Calculated properties

the reaction Ru(C2H4)Cl(CO)3* → RuCl(CO)3* + C2H4* on Ru(0001) by harmonic transition-state theory on optB88-vdW//rev-vdW-DF2 (remark: the same calculation in rev-vdW-DF2 missed its lab check on barriers; a ligand is bound by another atom than usual; only an estimate, as no saddle converged) → log10 of the forward rate constant in s⁻¹ (200 °C) 5.9, log10 of the forward rate constant in s⁻¹ (300 °C) 7.4, log10 of the forward rate constant in s⁻¹ (400 °C) 8.5
the reaction Rh(CH2CHCH2)* + H* → Rh* + CH3CHCH2* on Rh(211) by harmonic transition-state theory on rev-vdW-DF2 (remark: this method missed its lab check on barriers) → log10 of the forward rate constant in s⁻¹ (200 °C, per site at unit coverages) 5.7, log10 of the forward rate constant in s⁻¹ (300 °C, per site at unit coverages) 7.0, log10 of the forward rate constant in s⁻¹ (400 °C, per site at unit coverages) 7.8, log10 of the backward rate constant in s⁻¹ (300 °C, per site at unit coverages) 10.8